First-principles data

* TlHgInCl₆ [P312], point defect V_Cl⁰, pure-element reservoirs, 27-atom supercell: AM05 (remark: doubtful: it includes the strain energy of another functional's geometry) formation energy 2.86 eV
* MnIn2SnO6 [R-3], neutral In vacancy, 30-atom cell, from the pure elements: vdW-DF (remark: not the ground state; doubtful: it includes the strain energy of another functional's geometry) formation energy 1.80 eV
* Pd₅Cu₄ [I4/mmm], point defect V_Pd⁰ (next to 6 Cu and 6 Pd), 27-atom supercell, Cu-rich conditions: DFT (PBEsol) formation energy 1.30 eV
* Hf₆RuIn₂ [P-62m], point defect Ru_Hf⁰ (13-fold site), pure-element reservoirs, 27-atom supercell: TM (remark: doubtful: it includes the strain energy of another functional's geometry) formation energy 0.65 eV